Within r2SCAN+rVV10, Ti$_6$AlSi in P$\bar{6}$m2 (partner: Cu(111), face: (0 0 1)) is found to have a work of adhesion to Cu(111) (r2SCAN+rVV10) of 3.84 J/m². Within r2SCAN+rVV10, Pnma Pt3Ge2(100) on Pnma NiSi(001) is found to have a work of separation per unit area of 3.20 J/m², a minimum distance across the interface d$_{min}$ of 2.36 Å and a work function of the film minus that of the substrate of 0.490 eV.